First-principles data

Formula & Symmetry & Case & Functional & Remark & Result \\
\hline
Rb$_2$NaLiTe$_2$ & P$\bar{4}$m2 & neutral sodium antisite on the lithium site, calculated in a cell of 24 atoms & r²SCAN & - & theoretical largest eigenvalue gap in the neighborhood of the Fermi level 2.716 eV; theoretical ε(lowest unoccupied) − ε(highest occupied) 2.716 eV \\
Sr$_2$HfPtO$_6$ & C2/m & indium on the hafnium site, 1 out of 4 & SCAN+rVV10 & - & maximum local spin moment 0.125 μ_B \\
Ca$_2$WO$_3$F$_4$ & Cc & - & PET-OMAD-S (machine-learned potential) & - & frequency of the highest optical mode at Γ in the computed cell 927.3 cm-1 \\
Ti$_4$Ru$_5$Al & P4/mmm & - & PBEsol & - & volume 14.0 Å³ per atom \\
K$_2$AgAuC$_4$ & Pmmm & - & r²SCAN & doubtful & directionally averaged hole effective mass (harmonic mean) 0.672 m₀ \\
Zr$_6$AlTe$_2$ & P31m & phosphorus on the tellurium site, 1 out of 6 & MACE-MPA-0 (machine-learned potential) & - & ΔE$_{sub}$ -0.77 eV \\
MgV$_4$GaC$_2$ (11$\bar{2}$0) surface & P$\bar{6}$m2 & 7.3-Å-thick slab & HSE06 & - & electron work function 3.51 eV \\
La3MoO6 & R-3 & neutral Cu interstitial, 40-atom cell & PBEsol+DMFT & not the ground state & largest paramagnetic-state d-shell local moment at long times 2.768 μ_B; maximum equal-time d-shell moment 2.939 μ_B \\
AgAuSn$_8$ & P2/c & - & LDA & - & near-Fermi-level density of states (DOS, window half-width ≈ 0.4 eV) 0.437 states/eV per atom \\
zinc telluride & F$\bar{4}$3m & tungsten on the zinc site, 1 out of 16 & HSE06 & - & ΔE$_{sub}$ 4.94 eV \\
Fe$_3$GaSi$_2$ & P6/mmm & cobalt on the iron site, x_Co = 5.56% & HSE06 & - & near-Fermi-level density of states (DOS, window half-width ≈ 0.4 eV) 0.231 states/eV per atom; spin polarization around the Fermi energy -26.72 %; M$_{tot}$ per cell 36.26 μ_B; maximum local spin moment 2.419 μ_B \\
TaNb$_3$Co$_8$ & P3m1 & - & r²SCAN & - & cell length a 4.787 Å; lattice parameter c 7.886 Å \\
Y4GaTeSe2 & P2/m & Al substituting for Ga, 1 in 4 & r2SCAN+rVV10 & - & near-Fermi-level density of states (DOS, window half-width ≈ 0.4 eV) 0.358 states/eV per atom \\
TiNbGaC & P6$_3$mc & neutral titanium antisite on the niobium site, calculated in a cell of 32 atoms & vdW-DF2 & - & near-Fermi-level density of states (DOS, window half-width ≈ 0.4 eV) 0.365 states/eV per atom \\
HfZr$_2$Rh$_3$ & - & (001) film, ca. 15 Å thick, in the ordered crystal's own setting, outermost Rh sites occupied by Co & PBEsol & - & near-Fermi-level density of states (DOS, window half-width ≈ 0.2 eV) 0.601 states/eV per atom \\
MgSnSi2O7 & C2 & Ga substituting for Si, 1 in 6 & r²SCAN & - & M$_{tot}$ per cell 1 μ_B; maximum local spin moment 0.176 μ_B \\